1. BeZnSi₂C₂S₂, ultrathin sheet: PBE+D3(BJ) (remark: doubtful: it includes the strain energy of another functional's geometry) energy of mixing from BeSiCS and ZnSiCS as such sheets -8.174 meV/atom